Computed values

crystal  symmetry  functional  heat of formation [eV atom⁻¹]
Zn$_{3}$Te$_{2}$Se  Imm2  r²SCAN  -0.6
MAX-phase Hf$_{2}$GeC  -  r²SCAN  -0.9
Bi$_{2}$Mg$_{4}$O$_{9}$  P$\bar{3}$c1  HSE  -1.8
HfNb$_{2}$O$_{7}$  Pa$\bar{3}$  r²SCAN  -3.1